| crystal | symmetry | functional | result |
|---|---|---|---|
| BaLa$_2$ZnSe$_5$ | I4/mcm, tetragonal | DFT-r2SCAN | V/N 27.5 Å³ per atom |
| Pb$_3$CdSSe$_3$ | Imm2, orthorhombic | r2SCAN+rVV10 | reciprocal of the direction-averaged inverse hole effective mass 0.234 m_0 |